Within HISS, Sn on Hf's site in HfSiO4 (space group I41/amd) (net spin 1 μB at charge +1 and 0 μB at charge 0) (remark: this method missed its lab check) is found to have a transition level above valence band (+1/0) of 0.53 eV and a transition level below conduction band (+1/0) of 7.68 eV.